First-principles data

Within r2SCAN+rVV10, the band of the C-C stretch of CH bonded to two C (mixed with the skeletal bend at CH bonded to two C; bend of CH bonded to two C; the 4th highest in wavenumber of 4 such; one mode per cell) at the reacting site after the step O-H* + SiPh(OMe)3 → O-SiPh(OMe)2* + MeOH on α-cristobalite SiO2(101) with 4.9 single silanols per nm² (1.6 nm² cell) (remark: the product may have lower forms) is found to have a mean length of the stretching bonds of 1.391 Å, a Cartesian force constant between the bond's two atoms (along the bond) of 32.5 eV/Å² and a share of the named motion in the band of 41 %.